Calculated properties

* silicon nitride (P6₃/m), pressure: 20 GPa, input structure: P63/m: vdW-DF (remark: doubtful: it includes the strain energy of another functional's geometry) enthalpy with the I4̄3d phase taken as zero 13.89 meV per atom